{"formula": "Li3Cr2ZrS6", "sg": "C2/m", "xc": "r2SCAN", "average Bader volume of Li [Å3]": 3.6, "average Bader volume of Cr [Å3]": 10.3, "average Bader volume of Zr [Å3]": 12.2, "average Bader volume of S [Å3]": 26.5}
{"formula": "Ga₄GeS₄", "sg": "Pa3̄, no. 205", "xc": "r2SCAN", "average Bader volume of Ga [Å3]": 14.7, "average Bader volume of Ge [Å3]": 25.2, "average Bader volume of S [Å3]": 26.8}
{"formula": "Hf4BSe5", "sg": "C2/m", "xc": "r2SCAN", "average Bader volume of Hf [Å3]": 13.3, "average Bader volume of B [Å3]": 18.2, "average Bader volume of Se [Å3]": 28.6}
{"formula": "Rh₄Y₅Zn", "sg": "P4/mmm, no. 123", "xc": "r2SCAN", "average Bader volume of Y [Å3]": 15.1, "average Bader volume of Rh [Å3]": 26.0, "average Bader volume of Zn [Å3]": 25.0}
{"formula": "C₂Hf₃Sn MAX phase", "xc": "r2SCAN", "average Bader volume of Hf [Å3]": 12.8, "average Bader volume of Sn [Å3]": 27.6, "average Bader volume of C [Å3]": 14.1}
{"formula": "CsSe₈Tl₂U₃", "sg": "Cm, no. 8", "xc": "r2SCAN+rVV10", "average Bader volume of Cs [Å3]": 39.8, "average Bader volume of Tl [Å3]": 37.5, "average Bader volume of U [Å3]": 20.7, "average Bader volume of Se [Å3]": 37.8}
{"formula": "CrO₄Ru", "sg": "I4₁md, no. 109", "xc": "r2SCAN+U", "average Bader volume of Cr [Å3]": 7.4, "average Bader volume of Ru [Å3]": 9.9, "average Bader volume of O [Å3]": 11.1}
{"formula": "PdPt₂Sc₅", "sg": "Pbam, no. 55", "xc": "r2SCAN", "average Bader volume of Sc [Å3]": 11.8, "average Bader volume of Pd [Å3]": 32.1, "average Bader volume of Pt [Å3]": 33.1}
{"formula": "B₄Mn", "sg": "Pnnm, no. 58", "xc": "r2SCAN", "average Bader volume of Mn [Å3]": 7.9, "average Bader volume of B [Å3]": 7.0}
{"formula": "Ba4GaO", "sg": "P21/m", "xc": "r2SCAN", "average Bader volume of Ba [Å3]": 41.6, "average Bader volume of Ga [Å3]": 59.3, "average Bader volume of O [Å3]": 18.6}
{"formula": "AgGdGe", "sg": "P6̄2m, no. 189", "xc": "r2SCAN", "average Bader volume of Gd [Å3]": 18.3, "average Bader volume of Ag [Å3]": 21.2, "average Bader volume of Ge [Å3]": 23.9}
{"formula": "AlIrNiZr", "sg": "F4̄3m, no. 216", "xc": "r2SCAN", "average Bader volume of Zr [Å3]": 12.1, "average Bader volume of Ni [Å3]": 14.7, "average Bader volume of Ir [Å3]": 26.5, "average Bader volume of Al [Å3]": 7.2}